Computed values

Calculations on the (0 0 1) orthorhombic ZrLu2O5 surface (#63) (slab thickness = 10.7 Å) with HISS+SOC yield a calculated energy gap of 5.12 eV.